DFT results

When P4/mbm V3B2(100) on P63mc ZnO(10-10) is calculated with r2SCAN+rVV10, the minimum atom–atom distance between film and substrate is 1.87 Å and the interfacial dipole is -0.200 eV.
We ran r2SCAN+rVV10 on Cmce Bi2TeO6(010) on Fd-3m C(100) and found that its minimum atom–atom distance between film and substrate is 1.22 Å.